crystal & space group & method & volume [Å³ per atom] \\
\hline
strontium scandium oxide SrScO & Cmcm, no. 63 & r²SCAN & 25.1 \\
AcSbS3 & C2/c, no. 15 & r²SCAN+rVV10 & 26.7 \\
W3N5 & Cmcm & r²SCAN & 11.5 \\
Sr3O2(SO4) & P21/m, no. 11 & r²SCAN & 15.3 \\